Simulation summary

compound, case, theory, remark, energy relative to Ab Ba stacking [meV per unit cell], interlayer gap Δz between the interfacial atomic planes [Å]
an antiparallel bilayer of boron phosphide with its upper layer shifted 1/6 of the cell's long diagonal from Ab Ac stacking, "sites lettered from the bottom, anions in capitals, Ab Ba is at 1/3", r2SCAN+rVV10, not checked against measurements, -5.82, 3.971